| Crystal | Symmetry | System | Theory | Remark | Result |
|---|---|---|---|---|---|
| triclinic AgPS<sub>4</sub> | P-1 | - | HSE06+D3(BJ) | - | calculated width of the largest electronic gap close to E<sub>F</sub> 1.307 eV; calculated occupied-unoccupied gap 1.307 eV |
| NbMoSe2Te2 | Cm | sheet, 2 layers | r²SCAN+D3(BJ) | doubtful | E<sub>vac</sub> − E<sub>F</sub> 5.1 eV |
| hexagonal Pd<sub>3</sub>NiCo<sub>12</sub> | P-6m2 | - | HSE | doubtful: the cells may be in different spin or electronic states, so their differences needn't come from the stated change | magnetic moment per atom 1.5 μB per atom |
| tetragonal SnCdRb<sub>2</sub>Te<sub>4</sub> | I-42m | - | HISS | - | average electron effective mass 0.36 m₀ |
| cubic InZnCoZr | F-43m | neutral antisite Zn on the Zr sublattice (Zn<sub>Zr</sub>), 32-atom supercell, elemental reference states | HSE | doubtful: it includes the strain energy of another functional's geometry | E<sub>form</sub> -5.0 eV |
| CdHg2Zn2Se5 | Imm2 | (010) surface, 8.3 Å film | HSE | - | ionization potential (IP) 5.9 eV |
| WIrRh | P21/m | (010) surface, 4.3 Å film | r²SCAN | - | average distance from each atom to its closest neighbor 2.538 angstrom; z<sub>max</sub> − z<sub>min</sub> of the slab's atomic positions 2.075 angstrom; shortest interatomic distance 2.528 angstrom |
| orthorhombic FeSr<sub>2</sub>O<sub>3</sub> (010) surface | Immm | 7.6 Å thick film | MVS | - | conduction band minimum below the vacuum level 1.7 eV |
| trigonal SrSbAsO<sub>6</sub> | P312 | - | r²SCAN+rVV10 | doubtful | direction-averaged hole mass m<sub>h</sub> (harmonic mean) 4.269 m₀ |
| cubic Mg<sub>2</sub>SiSe<sub>4</sub> | Fd-3m | - | PBEsol+D3 | doubtful: it includes the strain energy of another functional's geometry | E<sub>form</sub> -0.8 eV per atom |
| BaAu2In | R-3m | - | optB88-vdW | - | D(E) averaged from about 0.4 eV below to about 0.4 eV above E<sub>F</sub> 0.534 states/eV per atom |
| L13 CuPt<sub>3</sub> | - | neutral antisite Pt on the Cu sublattice (Pt<sub>Cu</sub>), 32-atom host supercell, Cu-rich regime | r²SCAN | - | E<sub>form</sub> 0.9 eV |
| Si5C3 | P3m1 | (11-20) surface, 7.9 Å film | HSE | - | calculated bandgap energy 0.0 eV |
| PtSn<sub>2</sub>HfSe<sub>8</sub> | - | 2D sheet | GGA-PBEsol | - | ionization potential (IP) 5.6 eV |
| cubic ReSrF<sub>6</sub> | Fm-3m | - | GGA-PBEsol | doubtful | direction-averaged hole mass m<sub>h</sub> (harmonic mean) 7.646 m₀ |
| trigonal CaGeSeO<sub>6</sub> (11-20) surface | P312 | 4.9 Å thick film | DFT-LDA | - | ionization potential (IP) 6.5 eV |
| C8N4H24BrCl | P21 | - | GGA-PBEsol | - | transverse sound velocity v<sub>t</sub> of the polycrystalline aggregate 1.885 km s⁻¹; θ<sub>D</sub> from the mean sound velocity 302.6 K |
| tetragonal AlGaSrS<sub>4</sub> (100) surface | P4/nbm | 11.0 Å thick film | HSE | - | conduction band minimum below the vacuum level 3.2 eV |
| Ta2Mn | I4/mmm | (001) surface, 9.7 Å film | HSE03 | - | E<sub>vac</sub> − E<sub>F</sub> 4.4 eV |
| monoclinic W<sub>3</sub>TaS<sub>5</sub>Se<sub>3</sub> | Pm | neutral S vacancy (V<sub>S</sub>) (site 5 of 5), 24 atoms/cell | r²SCAN+D3(BJ) | - | average displacement of first-nearest-neighbor atoms away from the defect site -0.092 angstrom; maximum host-atom displacement 0.129 angstrom |
| orthorhombic GaInFeO<sub>4</sub> | Imma | neutral Ga vacancy (V<sub>Ga</sub>), 28 atoms/cell | GGA-PBEsol | - | D(E) averaged from about 0.4 eV below to about 0.4 eV above E<sub>F</sub> 0.299 states/eV per atom; spin polarisation of the electronic states near the Fermi level -44.02 %; total spin magnetic moment of the cell 18.93 μ_B; largest local spin magnetic moment μ<sub>spin</sub> 3.756 μ_B |
| stannite Cu2CdSiTe4 | I-42m | Ta substituting for Cd, 12.5% Ta | HSE | - | calculated width of the largest electronic gap close to E<sub>F</sub> 0.810 eV; calculated occupied-unoccupied gap 0.000 eV |
| cubic AlCu<sub>2</sub>Ti (110) surface | Fm-3m | 4.2 Å thick film | HSE | - | E<sub>vac</sub> − E<sub>F</sub> 4.2 eV |
| orthorhombic Al<sub>3</sub>ZnAu<sub>4</sub>Sr<sub>2</sub> | C222 | Ag-for-Au substitution (Ag<sub>Au</sub>) (site 1 of 3), substituted fraction x = 1/12 | r²SCAN | - | D(E) averaged from about 0.4 eV below to about 0.4 eV above E<sub>F</sub> 0.463 states/eV per atom |